DFT results

We ran r2SCAN+SOC on Sr2NbO4 (I4/mmm) (+2% uniaxial strain along [110]) and found that its density of states within about 0.2 eV of the Fermi level is 0.421 states/eV per atom, its energy relative to the unstrained cell is 2.386 meV/atom and its uniaxial stress, positive in tension is 2.617 GPa.
We ran WC on trigonal Zn2SrGe2 (P-3m1) (at the lattice parameters of SrSn2Ge2) and found that its density of states within about 0.2 eV of the Fermi level is 0.650 states/eV per atom.
When tetragonal ZnZr2Ag2 (I4/mmm) is calculated with PBEsol, the density of states within about 0.2 eV of the Fermi level is 0.878 states/eV per atom, the Drude plasma energy (mean over directions) is 4.879 eV, the Drude plasma energy (in the basal plane) is 5.176 eV, the Drude plasma energy (along c) is 4.223 eV, the resistivity times mean free path, ρλ (mean over directions) is 9.463 10⁻¹⁶ Ω m² and the resistivity times mean free path, ρλ (in the basal plane) is 8.288 10⁻¹⁶ Ω m².
When hexagonal TiTa4N5 (P-6m2) is calculated with PBEsol, the density of states within about 0.2 eV of the Fermi level is 0.310 states/eV per atom, the shear modulus (Hill average) is 236.4 GPa, the Young's modulus (Hill average) is 576.5 GPa, the elastic constant C11 is 649.4 GPa, the elastic constant C12 is 195.8 GPa and the elastic constant C13 is 140.5 GPa.
When tetragonal AlNi2Mo (P4/mmm) is calculated with LDA, the density of states within about 0.2 eV of the Fermi level is 0.757 states/eV per atom and the mean Fermi velocity is 3.941 10⁵ m/s.
When cubic NiMn3 (Pm-3m) is calculated with optB88-vdW (remark: doubtful), the density of states within about 0.2 eV of the Fermi level is 1.327 states/eV per atom and the mean Fermi velocity is 2.778 10⁵ m/s.
When trigonal PtNa2O2 (P-3m1) (at the lattice parameters of Na2NiO2) is calculated with r2SCAN, the density of states within about 0.2 eV of the Fermi level is 0.892 states/eV per atom.
When Lu3ZrO (Pm-3m) is calculated with rSCAN, the density of states within about 0.2 eV of the Fermi level is 1.260 states/eV per atom.
We ran SCAN+rVV10 on trigonal LaBaSi2Ge2 (P-3m1) and found that its density of states within about 0.2 eV of the Fermi level is 0.446 states/eV per atom.
When tetragonal Ni2ScP2 (I4/mmm) is calculated with SCAN, the density of states within about 0.2 eV of the Fermi level is 0.279 states/eV per atom.
We ran optB88-vdW on orthorhombic AgNb2 (Fmmm) (at the lattice parameters of Nb2Cu) and found that its density of states within about 0.2 eV of the Fermi level is 0.624 states/eV per atom and its mean Fermi velocity is 5.202 10⁵ m/s.
We ran PBEsol on cubic Ni3MnS4 (P-43m) (-2.25% biaxial strain in (110), no Poisson relaxation) and found that its density of states within about 0.2 eV of the Fermi level is 0.581 states/eV per atom, its energy relative to the unstrained cell is 9.316 meV/atom and its mean in-plane stress, positive in tension is -4.232 GPa.
We ran vdW-DF-cx on orthorhombic VW2Si2Ge (Cmmm) and found that its density of states within about 0.2 eV of the Fermi level is 0.670 states/eV per atom.
We ran r2SCAN on rhombohedral GaCuPdBa (R3m) ((0001) biaxial strain, ε = -3%) and found that its density of states within about 0.2 eV of the Fermi level is 0.578 states/eV per atom, its mean Fermi velocity is 5.526 10⁵ m/s and its mean in-plane stress, positive in tension is -4.327 GPa.
When tetragonal ZnRuSr2O6 (I4/m) is calculated with PBEsol, the density of states within about 0.2 eV of the Fermi level is 0.431 states/eV per atom, the spin polarisation near the Fermi level is 93.04 %, the elastic constant C11 is 224.5 GPa, the elastic constant C12 is 86.77 GPa, the elastic constant C13 is 122.4 GPa and the elastic constant C33 is 217.8 GPa.
We ran SCAN+rVV10 on tetragonal InAgY4 (P4/mmm) and found that its density of states within about 0.2 eV of the Fermi level is 1.319 states/eV per atom.
We ran LDA (VWN) on cubic Ni7Li (Fm-3m) and found that its density of states within about 0.2 eV of the Fermi level is 1.189 states/eV per atom, its spin polarisation near the Fermi level is -59.71 % and its largest spin moment on one atom is 0.558 μB.
We ran LDA on cubic CdO (Pm-3m) and found that its density of states within about 0.2 eV of the Fermi level is 0.269 states/eV per atom, its mean Fermi velocity is 1.600 10⁵ m/s and its energy relative to the rocksalt structure is 375.1 meV/atom.
We ran mBEEF on rhombohedral Y2Ge (R-3m) and found that its density of states within about 0.2 eV of the Fermi level is 0.687 states/eV per atom and its mean Fermi velocity is 2.844 10⁵ m/s.
When AgTeF6 (Fm-3m) (+0.8% biaxial strain in the (111) plane) is calculated with HSE06, the density of states within about 0.2 eV of the Fermi level is 0.209 states/eV per atom, the energy relative to the unstrained cell is 0.137 meV/atom and the mean in-plane stress, positive in tension is 0.119 GPa.
We ran optB88-vdW on YZrCu2Ge2 (P-6m2) and found that its density of states within about 0.2 eV of the Fermi level is 0.406 states/eV per atom.
When ScPdGa (Cmcm) is calculated with OFR2, the density of states within about 0.2 eV of the Fermi level is 0.435 states/eV per atom.
We ran WC on tetragonal Ga2Ru2LaB (P4/mmm) and found that its density of states within about 0.2 eV of the Fermi level is 0.283 states/eV per atom.
When orthorhombic Ni2Mn3 (Immm) is calculated with OFR2, the density of states within about 0.2 eV of the Fermi level is 1.549 states/eV per atom, the spin polarisation near the Fermi level is 11.44 % and the largest spin moment on one atom is 0.661 μB.
We ran rMS-RPBEl on rhombohedral CdIr2Ba (R-3m) and found that its density of states within about 0.2 eV of the Fermi level is 0.747 states/eV per atom.
We ran r2SCAN on orthorhombic SnPdY2 (Amm2) (at the lattice parameters of Y2PdGe) and found that its density of states within about 0.2 eV of the Fermi level is 0.483 states/eV per atom, its mean Fermi velocity is 3.637 10⁵ m/s, its Drude plasma energy (mean over directions) is 2.855 eV and its resistivity times mean free path, ρλ (mean over directions) is 25.95 10⁻¹⁶ Ω m².
We ran HSE06 on CaLaCu (Cmcm) and found that its density of states within about 0.2 eV of the Fermi level is 0.737 states/eV per atom.
We ran WC on tetragonal MgCaBa (I4mm) (remark: doubtful: it relaxed to a cell whose proportions differ from the given one's by over 8%) and found that its density of states within about 0.2 eV of the Fermi level is 0.898 states/eV per atom, its mean Fermi velocity is 3.721 10⁵ m/s, its shear modulus (Hill average) is 11.21 GPa, its Young's modulus (Hill average) is 28.62 GPa, its elastic constant C11 is 29.81 GPa and its elastic constant C12 is 15.55 GPa.
When TiAg (Pmma) (+2.4% biaxial strain in the (010) plane, other dimensions held) is calculated with HSE03, the density of states within about 0.2 eV of the Fermi level is 0.673 states/eV per atom, the spin polarisation near the Fermi level is -3.11 %, the largest spin moment on one atom is 1.335 μB and the mean in-plane stress, positive in tension is 5.189 GPa.
We ran r2SCAN on orthorhombic Y2Si (Cmcm) and found that its density of states within about 0.2 eV of the Fermi level is 0.400 states/eV per atom, its Drude plasma energy (mean over directions) is 1.765 eV and its resistivity times mean free path, ρλ (mean over directions) is 57.25 10⁻¹⁶ Ω m².
We ran PBEsol on tetragonal Ag2RuZr (I4/mmm) and found that its density of states within about 0.2 eV of the Fermi level is 0.399 states/eV per atom, its mean Fermi velocity is 3.581 10⁵ m/s, its shear modulus (Hill average) is 61.23 GPa, its Young's modulus (Hill average) is 163.6 GPa, its elastic constant C11 is 226.4 GPa and its elastic constant C12 is 189.5 GPa.
We ran optB88-vdW on orthorhombic Rh5Ta3 (Cmmm) ((001) biaxial strain, ε = +0.8%) and found that its density of states within about 0.2 eV of the Fermi level is 0.791 states/eV per atom.